With SevenNet-0 (machine-learned potential), we obtain for trigonal HfTaS2Te2 (P3m1) (remark: doubtful: it includes the strain energy of another functional's geometry) an enthalpy of formation of -0.94 eV atom⁻¹.